Calculated properties

At the DFT-r2SCAN level, Ti migration in bulk Mo (remark: this method missed its lab check) shows a migration barrier of the pair of substitutional Ti and a vacancy on Mo sites of 1.49 eV.